Ta5Ga2C3 [R-3m]
functional: SevenNet-l3i5 (machine-learned potential)
bulk modulus: 214 GPa

Mo-Ir-Pt compound Mo<sub>2</sub>Ir<sub>5</sub>Pt [Amm2, No. 38]
functional: MACE-MPA-0 (machine-learned potential)
bulk modulus: 370 GPa

Al<sub>4</sub>ZrSiO<sub>10</sub> [Amm2, No. 38]
functional: DFT (PBEsol)
bulk modulus: 193 GPa

YTaN2O [Pmc21]
functional: DFT (PBEsol)
bulk modulus: 180 GPa

Y<sub>4</sub>SbBi<sub>3</sub> [P2/c, No. 13]
functional: MACE-MPA-0 (machine-learned potential)
bulk modulus: 53 GPa

TaPd3 [P21/m]
functional: DFT (PBEsol)
bulk modulus: 238 GPa

Au-Cu compound AuCu<sub>8</sub> [I4/mmm, No. 139]
functional: DFT (PBEsol)
bulk modulus: 170 GPa

LiCrSe<sub>2</sub> (lithium chromium selenide) [R-3m, No. 166]
functional: SevenNet-l3i5 (machine-learned potential)
bulk modulus: 46 GPa

La-Rh-In-Ga compound La<sub>3</sub>Rh<sub>2</sub>In<sub>2</sub>Ga [Amm2, No. 38]
functional: DFT (PBEsol)
bulk modulus: 70 GPa

RbSnSe2S [P-1]
functional: MACE-MPA-0 (machine-learned potential)
bulk modulus: 15 GPa

tetragonal antiperovskite Li<sub>2</sub>HOCl
functional: SevenNet-l3i5+D3(BJ) (machine-learned potential)
bulk modulus: 41 GPa

MgAg<sub>2</sub>SnSe<sub>4</sub> (magnesium silver tin selenide) [I-42m, No. 121]
functional: SevenNet-l3i5 (machine-learned potential)
bulk modulus: 44 GPa

Pt-Cu-Ag compound PtCuAg<sub>4</sub> [C2/m, No. 12]
functional: EAM (force field)
bulk modulus: 138 GPa

Hf<sub>3</sub>Ti<sub>3</sub>Mo<sub>2</sub>N<sub>8</sub> (hafnium titanium molybdenum nitride) [P2/m, No. 10]
functional: PET-OMat-S (machine-learned potential)
bulk modulus: 268 GPa

Sr<sub>2</sub>Zn<sub>2</sub>BiAsF<sub>2</sub> [Imma, No. 74]
functional: SevenNet-0 (machine-learned potential)
remark: doubtful: the cell is unstable against strain in DFT
bulk modulus: 47 GPa

IrIn<sub>6</sub>Se<sub>2</sub>S [P1, No. 1]
functional: SevenNet-l3i5 (machine-learned potential)
bulk modulus: 29 GPa

Nb-V-Rh-In compound NbV<sub>3</sub>Rh<sub>4</sub>In<sub>2</sub> [Amm2, No. 38]
functional: PET-MAD-S 1.6 (machine-learned potential)
bulk modulus: 176 GPa

Ti<sub>4</sub>CrGe<sub>3</sub> (titanium chromium germanide) [I4/mcm, No. 140]
functional: r2SCAN meta-GGA
bulk modulus: 158 GPa

Ca<sub>2</sub>YLu<sub>3</sub>O<sub>8</sub> (calcium yttrium lutetium oxide) [Cm, No. 8]
functional: MACE-MPA-0 (machine-learned potential)
bulk modulus: 127 GPa

TiNb<sub>3</sub>S<sub>8</sub> (titanium niobium sulfide) [P-3m1, No. 164]
functional: GFN1-xTB (tight binding)
remark: doubtful: it relaxed to a cell whose proportions differ from the given one's by over 8%
bulk modulus: 62 GPa

Mg<sub>2</sub>Zn<sub>4</sub>Se<sub>2</sub>S<sub>3</sub>Te [Cm, No. 8]
functional: MACE-MPA-0 (machine-learned potential)
bulk modulus: 52 GPa

La-Pt-Ga compound La<sub>2</sub>Pt<sub>6</sub>Ga [C2/m, No. 12]
functional: MACE-MPA-0 (machine-learned potential)
bulk modulus: 138 GPa

RbGeH3 [P21/m]
functional: r2SCAN meta-GGA
bulk modulus: 12 GPa

ZnInGeAs<sub>3</sub> [Cm, No. 8]
functional: DFT (PBEsol)
bulk modulus: 63 GPa